Simulation summary

compound  symmetry  case  method  remark  result
one Sr atom on free-standing monolayer 1T-TiS2 with two S vacancies, one in each face and as close as they can be  -  where it lands  r2SCAN+rVV10  -  Bader charge on the Sr atom 1.61 e; Hirshfeld magnetic moment of Sr 0.01 Bohr magnetons; M_tot 3.98 Bohr magnetons; shortest strontium–sulfur distance 2.91 Å; shortest strontium–titanium distance 3.42 Å
an O vacancy near the interface of Si4O5N2 on Si(001)  -  4.7 Å into the amorphous Si4O5N2 from interface 1, total charge 0, reaction: among the atoms of Si-Si + HF, a step that breaks F-H and forms Si-H and Si-F  RPBE  one path at one site in one model; the start is hardly a minimum; may include a change elsewhere in the stack; the reactants have a lower arrangement; the products have a lower arrangement; not checked against measurements  reaction energy -3.53 eV
reaction Ir(EtCp)(chd)* → Ir(chd)* + (EtCp)* on Ir(211) precovered with 7.7 O per nm²  -  1.82 nm² cell, chd: 1,3-cyclohexadiene  harmonic transition-state theory on r2SCAN+rVV10//rev-vdW-DF2  the same calculation in rev-vdW-DF2 missed its lab check on clean surfaces' barriers; an adsorbate's ring lies on the surface, and has nearly left its metal; the barrier may be too high, as the path starts above the reactants' lowest state; may be too fast, as any rise to the separated fragments isn't counted  log10 of the rate constant of the forward reaction in s⁻¹ at 200 °C 4.9; log10 of the rate constant of the forward reaction in s⁻¹ at 300 °C 6.5; log10 of the rate constant of the forward reaction in s⁻¹ at 400 °C 7.6
grain-boundary diffusion of Co along the (10-11)[1-210] symmetric tilt boundary of hcp Ru  -  -  RPBE  the same calculation in r2SCAN missed its lab check  ΔE for moving the solute from its most stable bulk Ru site to the segregation site (negative = downhill) -0.37 eV
borosilicate glass (Si30B8O72 model, Si:B = 15:4)  -  reaction B-O + HCl → B-Cl + H-O of one molecule with one B-O bond, mean from a sample of 3 typical bonds  r2SCAN on r2SCAN+rVV10 geometries  barely checked against measurements; the glass is a bond-switching model; probably about 0.2 eV too low, to judge by coupled cluster on molecules; at some sites the attacked bond doesn't fully break  relative TS energy ΔETS (w.r.t. the gas-phase reactant and guest-free glass) 1.14 eV; reaction barrier measured from the molecule's most stable state beside the bond 1.08 eV
H-Si(100)(2×1) with one Si-H bond on each dimer atom  -  one impact of a neutral 50 eV Ar atom, polar angle 75° from the surface normal, flight line 1.98 Å from H 1.4 Å over the top and 1.01 Å from H 1.4 Å over the top, slab temperature 0 K, depth = distance below the highest host atom, negative if above  r2SCAN molecular dynamics  one trajectory, not a mean  E_kin,proj(t = 0.8 fs) 50.01 eV; E_kin,proj(t = 5 fs) 49.95 eV; E_kin,proj(t = 9.2 fs) 49.79 eV; E_kin,proj(t = 13.4 fs) 49.59 eV; E_kin,proj(t = 17.6 fs) 49.57 eV; E_kin,proj(t = 21.8 fs) 49.68 eV
α-quartz SiO2(10-10) with 7.6 vicinal silanols per nm², after replacing 5.3 OH per nm² by F  -  1.31 nm² surface cell  r2SCAN+rVV10  -  mean Bader charge of added F bonded to 1 Si -0.86 e; ⟨d(F–Si)⟩ for added F bonded to 1 Si 1.572 Å
hydroxylated α-Al2O3(0001), with 15.3 bridging OH per nm²  -  band of the O-H stretch of weakly hydrogen-bonded OH bonded to two Al (one mode per cell) at the reacting site after the step O-H* + SiPh(OMe)3 → O-SiPh(OMe)2* + MeOH, 1.4 nm² cell  r2SCAN+rVV10  not checked against measurements; the product may have lower forms  out-of-plane IR intensity per cell 110 km/mol
substitution of C2H4NO2⁻ for H2O in aqueous [Mn(H2O)6]³⁺ to form [Mn(C2H5NO2)(OH)(H2O)4]²⁺  -  ligand, in any protonation state: glycinate  PBE0-D3(BJ)/SMD//B3LYP-D4 with 12 explicit outer waters  the same calculation in ωB97M-V/SMD missed its lab check; the method's mean absolute error on like measurements is 3.3 log units  log10 of the association constant at 25 °C 13.1
amorphous indium gallium oxide with an atomic In:Ga ratio of 3:1  -  O atom (bonded to 3 In; 3.42 Å from the defect) at interstitial H (charge -1; as a hydroxyl; nearest metals Ga at 2.7 Å, Ga at 2.7 Å, In at 2.8 Å, In at 2.8 Å and Ga at 3.2 Å)  r²SCAN  such values missed their lab check; a learned potential made the glass; metals trap two of the electrons, and in HSE06 such forms are almost never as stable as charge +1; includes a lasting rearrangement of the glass  ¹⁷O QCC (C_Q) 4.35 MHz; asymmetry parameter of the nuclear quadrupole interaction 0.33
superlattice of alternating (001) layers of perovskite SrZrO3 and BaZrO3  -  (1/1) cation-plane superlattice, fully relaxed to zero stress, SG P21/m, pseudocubic setting a ≤ b, single-domain, 0 K, constant strain  GGA-PBEsol  not checked against measurements  smallest eigenvalue of the static dielectric tensor 36.9; principal static dielectric constant ε2 (ε1 ≤ ε2 ≤ ε3) 43.1; maximum static dielectric eigenvalue ε_max 52.3
Mo2C  Pbcn  Zr migration by the vacancy mechanism, on Mo's site, paired with a vacancy of Mo, axes a < c < b  RPBE on r2SCAN geometries  not checked against measurements  impurity–vacancy binding energy (positive if attractive) 0.05 eV
Cl elimination from adsorbed SiH3Cl to adsorbed SiH3 on Si-terminated PtSi(011) (lattice axes b < a < c) carrying 15.8 preadsorbed Si/nm²  -  surface cell area 1.58 nm²  harmonic transition-state theory on rev-vdW-DF2  this method missed its lab check on clean surfaces' barriers; the surface itself rearranges; the layer rearranges into a lower form than its reference; the search may have missed a lower arrangement of the layer  log10 of the backward rate constant in site⁻¹ s⁻¹ at 300 °C and unit coverages -3.5
In0.5Ga0.5As(110) (clean surface)  -  surface Ga atom (bonded to 3 As, and to Cl of the adsorbate; 0.4 Å below the adsorbate-free surface's top heavy atom) beside reacted Si2Cl6 (split into Cl5Si2 (on As) and Cl (on Ga)), at a coverage of 0.69/nm²  HSE06 ΔSCF on r2SCAN+rVV10 geometries  its lab check passed, but had no case like this; the alloy is an ordered stand-in; its calibration, in a metal, may not carry over; other products may be lower  EB(Ga 2p3/2) (adsorbate-free surface E_vac = 0, calibrated to one experimental line) 1121.95 eV
N_O near the a-SiO2/a-InGaZnO4 interface  -  mixed Ga/In/Zn coordination (1/1/1), 6.5 Å inside a-InGaZnO4 from interface 1  HSE  one site in one model; a metastable level; the glass itself may hold the carrier; this method missed its lab check  0/-1 trap level above the valence band edge of amorphous InGaZnO4 1.78 eV; thermodynamic transition level (0/-1), energy below the conduction band minimum of amorphous InGaZnO4 0.84 eV; 0/-1 trap level above the valence band edge of amorphous SiO2 2.14 eV; thermodynamic transition level (0/-1), energy below the conduction band minimum of amorphous SiO2 5.33 eV
iridium segregated at the Mo(001)∥TiN(001) coincidence interface  -  area per solute 0.79 nm², supercell with 8:9 surface cells, rotation angle 45°, in-plane strains in TiN of -0.7% and -0.7%  RPBE  the same calculation in r2SCAN missed its lab check; an idealized interface, with no sites tried inside the TiN  Rice-Wang change in work of separation per solute atom, solute on the Mo fracture surface (negative if embrittling) 1.10 eV
amorphous GeSe  -  one N2 molecule  rev-vdW-DF2 on r2SCAN+rVV10 geometries  not checked against measurements; a learned potential made the glass; in some cells a lower path may be missing, or the top is approximate, as no saddle converged, or the barrier is only a lower bound for its path  permeation energy barrier ΔE_perm (top of the easiest pathway through the glass, with the free gas as zero), median value for 5 cells 1.38 eV; median of ETS − E_min for diffusion over 5 cells (TS: highest point of the easiest path through the glass, min: lowest-energy site) 1.37 eV
OH-terminated amorphous InGaZnO4 (6.9 OH nm⁻²)  -  band of the O-H stretch of OH bonded to Ga (one mode per cell) at the reacting site after the step O-H* + O-ZnEt* → (O)2Zn* + C2H6 (earlier: ZnEt2 binds at O-H and loses Et as C2H6), cell area 1.2 nm²  r2SCAN+rVV10  not checked against measurements; one small patch, and a learned potential made the glass; the product may have lower forms  out-of-plane IR intensity per cell 2.3 km/mol
ZrC  Fm-3m  Ni-for-Zr substitution  RPBE on r2SCAN geometries  not checked against measurements  solution energy of Ni relative to bulk Ni and bulk Zr 5.75 eV
amorphous Ga2O3  -  one N2 molecule, at one cell's lowest site, centred 2.12 Å from the nearest atom of the undisturbed glass, closest contact N to O 2.47 Å  rev-vdW-DF2 on r2SCAN+rVV10 geometries  not checked against measurements; a learned potential made the glass  solution energy E_sol (gas-phase reference, negative = bound) 1.22 eV
yttrium aluminum garnet (Y3Al5O12)  -  Nb-for-Al substitution, substitutional 16a site bonded to 6 O, mean bond length at the site 1.92 Å, atoms exchanged with the pure elemental phases  HSE  a hybrid suits this metal reservoir poorly; not checked against measurements  defect formation energy at mid-gap 1.11 eV; preferred defect charge q with the electron chemical potential at mid-gap 2 e; E_f(q = +2, EF = E_VBM) -5.17 eV; E_f(q = +1, EF = E_VBM) -1.42 eV; E_f(q = 0, EF = E_VBM) 3.37 eV; E_f(q = -1, EF = E_VBM) 9.12 eV
monoclinic ZrO2  P21/c  pair made of a Ca-for-Zr substitution and the F interstitial, charge -3, atom: O with 3 Zr at 1.99 to 2.86 Å, 1 Ca at 2.35 Å, 1 F at 2.39 Å and 1 O at 2.43 Å, 2.3 Å from the defect  r2SCAN ΔSCF  such values missed their lab check  O 1s binding energy shift with respect to the corresponding site in the pristine bulk -1.26 eV; O 1s BE shift referenced to the mean over O sites in the pristine host -1.48 eV; initial-state O 1s binding-energy shift with respect to the corresponding site in the pristine crystal -1.23 eV; final-state term of the O 1s CLS (referenced to the equivalent site in the defect-free bulk) -0.03 eV
zincblende SiC  -  pair made of a P-for-Si substitution and a C vacancy, 3C polytype, charge 0, spin 1/2, about Cs symmetry, nucleus: Si with 4 C at 1.88 to 1.89 Å, 3.05 Å from the atom with the most spin, mean of 2 alike  DD-PBE0 on HSE06 geometries  -  Voronoi atomic spin population ρ 0.012 electrons
2H-WS2 (space group P63/mmc) with F replacing 1% of the S atoms (3.7×10²⁰ cm⁻³)  -  3D bulk layered phase, charge-neutral ordered dopants, undoped r2SCAN+rVV10 cell, dopant site with only a mirror plane (m), no spin-orbit  TASK on r2SCAN+rVV10 geometries  not checked against measurements; another form is close in energy, and other methods may prefer it  change in energy on doping of the lowest minority-spin level arising from the splitting of the conduction band edge -0.026 eV; spectral wt. (lowest CB-edge sublevel, minority spin) 63 %; doping-induced shift of the second-lowest level of the split conduction band edge (minority spin) 0.026 eV; spectral weight of the next-to-lowest minority-spin level formed by the splitting of the bottom of the conduction band 31 %
hydroxylated monoclinic HfO2(-111), with 2.3 terminal OH, 2.3 bridging OH and 2.3 H2O per nm²  -  surface Hf atom (bonded to 6 O, and to N of the adsorbate; 1.9 Å below the adsorbate-free surface's top heavy atom) beside reacted Sn(NMe2)4 (turned into C8H25N4Sn (with H from the slab, on Hf and O)), coverage 0.76 per nm²  r2SCAN ΔSCF on r2SCAN+rVV10 geometries  its lab check passed, but had no case like this; its calibration, in a metal, may not carry over; other products may be lower; less sure for a transition metal in a compound  EB(Hf 4f7/2) (adsorbate-free surface E_vac = 0, calibrated to one experimental line) 20.91 eV
O vacancy near the interface of a SiO2 layer on the polar faces of Al0.25Ga0.75N  -  d = 1.0 Å into a-SiO2 from the metal-polar (0001) Al0.25Ga0.75N interface (#1)  HISS  one site in one model; includes a wider rearrangement of the stack; the same calculation in HSE06 missed its lab check  (+2/0) charge transition level above the VBM of Al0.25Ga0.75N 2.74 eV
complex of one oxygen vacancy and 2 fluorine atoms near the a-HfO2/a-InGa3Zn2O8 interface  -  distance from interface 2 into the amorphous HfO2: 0.1 Å  r²SCAN  one site in one model; the defect moves or rebonds away from this site; a lower structure may be missing; includes a wider rearrangement of the stack; not checked against measurements  dissociation energy into 2 separate interstitial F atoms 4.0 Å into amorphous HfO2 (positive if bound), Fermi level at the valence band maximum of amorphous InGa3Zn2O8 0.52 eV
additional silver atom in an amorphous SiBCN matrix containing 8% hydrogen  -  defect charge +1, ensemble average over cells  r2SCAN+rVV10 on r2SCAN geometries  not checked against measurements; the glass is a bond-switching model; the guest binds to a flaw of the glass in some cells; the glass settles at the lowest site, which raises the barrier  migration barrier over 10 Å from the lowest-energy site 1.55 eV
transition state of the gas-phase ligand exchange PtH(CH3)(cod) + SiH4 → PtH2(cod) + SiH3CH3  -  singlet path, step 2 of 2; cod: 1,5-cyclooctadiene  ωB97X-D3(BJ)  -  imaginary frequency ν‡ (absolute value) 295 cm-1; additional inter-reactant Pt–Si bond distance 2.49 Å; Mayer bond order for the additional inter-reactant Pt-Si bond 0.49; Hirshfeld partial charge summed over the first reactant's atoms 0.19 e
aqueous-phase scission of the aluminum–oxygen bond in Al(OH)F(H2O)-OAl(OH)2(H2O) (a molecular model for Al2O3) by HF  -  1 M etchant, 3 more waters treated explicitly, bond from the metal to the incoming group forms first  r2SCAN-D4/SMD//B3LYP-D4  this method missed its lab check; includes the metal's uptake of water; the metal may hold too few waters; forms with a further bridge, which can be much lower, were left out  ΔG_TS1 relative to the sum of the isolated reactants (Al–F bond making, T = 25 °C) -13.6 kJ mol⁻¹
aqueous cleavage of the Si-Si bond of SiH(OSiH3)(SiH3)-SiH3 (a cluster model of silicon's native oxide) by OH⁻ with N(CH3)4⁺  -  with 3 extra water molecules treated explicitly, 1 mol L⁻¹ preassembled etchant, via an associative pathway  ωB97M-V/C-PCM//B3LYP-D4  this method missed its lab check; the change with temperature is unreliable; rough, as its top isn't a saddle  log10 k (Eyring, per bond, k in s⁻¹, 80 °C, 1 M preassociated etchant) 6.9
cubic GaAs  -  pair made of a Si-for-As substitution and a Ga vacancy, spin-polarized, total moment 0 μB at charge state -2 and 1 μB at charge state -3  HSE06 + one-dimensional multiphonon theory  the pair isn't bound at some charges; other routes probably dominate; such values missed their lab check badly, and real capture can be far faster  direct MPE electron capture cross section at room temperature (initial charge -2) 1.2e-19 cm²; direct MPE electron capture cross section at 150 K (initial charge -2) 7.5e-20 cm²; direct MPE electron capture cross section at 450 K (initial charge -2) 1.3e-19 cm²; electron capture coefficient Cn at room temperature by direct multiphonon capture, initial charge state -2 5.7e-12 cm³/s; activation energy of the electron capture cross-section near 300 K, charge state -2 0.01 eV